Computed values

With PBE, we obtain for the (010) Pd2GeSi surface (Pmn21, no. 31) (11.6 Å film) a density of electronic states g(E) within roughly 0.2 eV on either side of the Fermi level of 0.473 states/eV per atom.
Calculations on the (100) CdAl2 surface (Immm, no. 71) (4.3 Å film) with RPBE (remark: doubtful) yield a density of electronic states g(E) within roughly 0.2 eV on either side of the Fermi level of 0.700 states/eV per atom.
With PBE, we obtain for iron selenide (P4/nmm, no. 129) (remark: doubtful) a density of electronic states g(E) within roughly 0.2 eV on either side of the Fermi level of 0.751 states/eV per atom and an average electron speed at the Fermi level of 2.509 10⁵ m/s.
Calculations on the (111) fcc silver surface (14.4 Å film) with PBEsol yield a density of electronic states g(E) within roughly 0.2 eV on either side of the Fermi level of 0.292 states/eV per atom.
Calculations on the (10-10) Ta2V3Si surface (P63/mmc, no. 194) (12.7 Å film) with PBEsol yield a density of electronic states g(E) within roughly 0.2 eV on either side of the Fermi level of 1.047 states/eV per atom.
Calculations on the (001) surface of MnP-type NiSi (Pnma) (5.6 Å film) with PBE yield a density of electronic states g(E) within roughly 0.2 eV on either side of the Fermi level of 0.625 states/eV per atom.
Calculations on the (10-10) MgPdO2 surface (R-3m, no. 166) (4.4 Å film) with r²SCAN yield a density of electronic states g(E) within roughly 0.2 eV on either side of the Fermi level of 0.652 states/eV per atom.
With PBE, we obtain for the (110) VTaC2 surface (P4/mmm, no. 123) (10.9 Å film) a density of electronic states g(E) within roughly 0.2 eV on either side of the Fermi level of 0.557 states/eV per atom.